Calculated properties

SrY2Si3O10 in P-1
functional: r²SCAN
electron mass 13° off the ab-plane normal: 0.49 m₀
m_e* at 24° from b: 0.52 m₀
electron effective mass at 23° from the a axis: 0.54 m₀